According to LDA, Al1 Pd2 Sb1 Zr2 (I-42d) has a hole mass (harmonic mean over directions) of 0.548 m_e.
According to r2SCAN+rVV10, Pt2 Se5 Te1 Zr1 (Cm) has a hole mass (harmonic mean over directions) of 0.770 m_e.
According to r2SCAN+D3(BJ), S1 Se1 W1 (C2/m) has a hole mass (harmonic mean over directions) of 0.746 m_e and an energy of mixing from WSe2 and WS2 in the P63/mmc structure of 0.680 meV/atom.
According to rVV10, a two-dimensional crystal of Ba1 Bi2 O4 (R-3m) (1-layer-thick film) has a hole mass (harmonic mean over directions) of 0.854 m_e.
According to mTASK, a two-dimensional crystal of Br2 Cd1 (P63mc) (1-layer-thick film) (remark: doubtful) has a hole mass (harmonic mean over directions) of 1.163 m_e.
According to r2SCAN+D3(BJ)-ATM, Sr2ZnNBi (P21/m) has a hole mass (harmonic mean over directions) of 0.122 m_e.
At the r2SCAN+D3(BJ) level, Mo1 S4 W1 (Pc) shows a hole mass (harmonic mean over directions) of 0.679 m_e.
According to r²SCAN, Cd1 Mg1 Pb2 Se6 Sn2 (C2) has a hole mass (harmonic mean over directions) of 0.239 m_e, a median energy of the optical transitions of 2.943 eV and an energy of mixing from PbCdSnSe3 and PbMgSnSe3 in the Imm2 structure of -0.616 meV/atom.
According to rev-vdW-DF2, Mo5 Se9 Te1 (Cm) has a hole mass (harmonic mean over directions) of 1.048 m_e.
According to PBEsol, Cs4 O8 Se1 Te1 (Cmmm) (remark: doubtful) has a hole mass (harmonic mean over directions) of 1.333 m_e.
At the mTASK level, Mg2Ge2PSbAs2 (C2) shows a hole mass (harmonic mean over directions) of 0.267 m_e.
According to rev-vdW-DF2, O1 Si1 Y1 (R-3m) has a hole mass (harmonic mean over directions) of 0.701 m_e.